{"formula": "Ag3CdNiSe4", "sg": "P-43m", "case": "antiferromagnetic order between adjacent (110) planes", "xc": "DFT-PBE", "density of states within about 0.4 eV of the Fermi level [states/eV per atom]": 0.744, "largest spin moment on one atom [μB]": 0.622}